1. orthorhombic GeAsSe in #52, Si substituting for Se (Si_Se): DD-RSH-CAM transition level above valence band (+2/0) 0.65 eV, transition level below conduction band (+2/0) 1.83 eV, transition level above valence band (0/-2) 1.86 eV, transition level below conduction band (0/-2) 0.62 eV
2. cubic Sc2O3 in Ia-3, In on Sc's site, on the 8a site with 6 O neighbours at a mean 2.12 Å: DD-RSH-CAM (remark: the host's gap may be too wide) transition level above valence band (0/-2) 6.25 eV, transition level below conduction band (0/-2) 1.02 eV
3. extra La atom in amorphous sp²-bonded BN, averaged over the lowest-energy site in each cell: DD-PBE0 on r2SCAN geometries (remark: not checked against measurements; the glass is a bond-switching model; a charge between them is left out, as it didn't stay on the guest) transition level above valence band (+3/+1) 1.30 eV
4. GaN, Sn-vacancy pair (Sn_Ga–V_N), total spin moment of 0 μB in the +2 charge state and 1 μB in the +1 charge state: HISS (remark: this method missed its lab check) transition level above valence band (+2/+1) 3.00 eV, transition level below conduction band (+2/+1) 1.06 eV
5. beta-SiC, Zr substituting for C (Zr_C): r2SCAN with HSE06 band edges (remark: less sure for a partly filled d or f shell; an unsure finite-size correction) transition level above valence band (+3/+2) 0.63 eV, transition level below conduction band (+3/+2) 1.60 eV
6. tetragonal perovskite TiBaO3, interstitial N atom (N_i): G0W0 from r2SCAN + r2SCAN relaxation energies (remark: the perfect host is probably unstable at 0 K; a lower state may be missing; the host's gap is unsure; not converged with the cell's size; not checked against measurements) transition level above valence band (+3/+2) 0.88 eV, transition level above valence band (0/-1) 2.26 eV
7. β-Si3N4 in P63/m, N on Si's site, net spin 0 μB at charge -1 and 1 μB at charge -2: HISS (remark: this method missed its lab check) transition level above valence band (-1/-2) 3.37 eV, transition level below conduction band (-1/-2) 3.26 eV
8. 1T-PtS2 (monolayer, free-standing), defect: Ti adatom: r2SCAN+rVV10 + spin-orbit coupling (remark: one charge is never the lowest in HSE06 (negative U); such values missed their lab check) transition level above valence band (+2/+1) -0.37 eV, transition level below conduction band (+2/+1) 2.39 eV, transition level relative to the vacuum level (+2/+1) -6.97 eV